Simulation summary

Compound, Symmetry, System, measured, Method, Remark, Result
B2 ScRu, Pm-3m, -, -, DFT-PBE, -, elastic stiffness coefficient c44 44.26 GPa; polarization-averaged intraband plasma energy 7.306 eV; orientationally averaged ρλ figure of merit 6.385 10⁻¹⁶ Ω m²; Poisson's ratio (Hill) 0.330; vL (polycrystal) 5.429 km/s; transverse wave speed cT in a polycrystalline solid 2.736 km/s
Zr₂V₂GeSi, P4mm, -, -, SevenNet-l3i5 (machine-learned potential), without LO-TO splitting, highest phonon wavenumber at q = 0 (without LO–TO splitting) 328 cm⁻¹
MnO2, Fd-3m, -, "a = 8.029 Å (spinel (λ)); MnO2 (pyrolusite, P42/mnm): density = 5 g/cm³", DFT-PBE, -, density ρ 4.312 g/cm^3; average distance from each atom to its closest neighbor 1.919 Å; unit-cell edge length a 8.121 Å; mean bond length between the O site and its 3 nearest neighbours 1.919 Å
InSe, -, "sheet, +3% biaxial strain in its plane", -, PBE+D3(BJ), doubtful, hole effective mass mh* harmonically averaged over directions 3.160 mₑ